Crystal  Space group  Case  Theory  Remark  Hole mass (harmonic mean over directions) [m_e]
ordered In0.125Ga0.625Al0.25N  I-4m2  -  GLLB-SC  -  0.557
lead zirconate  P4mm  -  DFT-r2SCAN  -  0.589
calcite-type ScBO3  R-3c  +2.4% shear strain between [0001] and [1-100]  SCAN  doubtful  1.761
ordered In0.2Ga0.8As  R3m  -  LAK  -  0.204